VNbCdO6 in Amm2 / HSE06 (remark: doubtful: the cell and its end members may not have kept one structure) / enthalpy of mixing ΔH_mix from the Amm2 end members CdV2O6 and CdNb2O6 0.083 meV/atom